Simulation summary

Formula; Symmetry; Case; Method; Remark; Calculated band gap [eV]
Sc₂InAlO₆ (scandium indium aluminum oxide); No. 146; under biaxial strain of +2% in the (0001) plane, other dimensions fixed; hybrid DFT (HSE06); -; 5.25
PbSnAs₂ (lead tin arsenide); No. 160; biaxially strained by -0.8% in the (0001) plane; PBE+D3(BJ); -; 0.18
Sr₃SnTi₂O₉ (strontium tin titanium oxide); No. 123; -; PBE0; -; 4.05
AlVAs₂Br₂; No. 119; biaxially strained by +3% in the (001) plane; DFT (PBEsol); doubtful; 0.00
Zr₂Ti₄NbN₇ (zirconium titanium niobium nitride); No. 166; biaxially strained by +1% in the (0001) plane; DFT-LDA; -; 0.00
GeSi9; Cm; at 1.5 GPa; HSE06@PBE; -; 1.09
Hf2ZrTiO8; Pmm2; -; DFT (PBE); -; 2.29
ScCu₂GaO₄ (scandium copper gallium oxide); No. 164; at the lattice parameters of ScCu₂InO₄; GW (G0W0@PBE); -; 1.34
Cs₂BiPO₄; No. 5; -; PBE+U; -; 1.86
GaAlAsSb; No. 25; uniaxial [100] strain of -0.75%; HSE06@PBE; -; 0.73
GeSi₃O₈; No. 65; -; HSE06@PBE; -; 5.56
InGaTe₂ (indium gallium telluride); No. 140; uniaxial [001] strain of +2.4%; HSE03; doubtful: the step to a band edge, which was taken from another method's bands, may not hold here; 0.00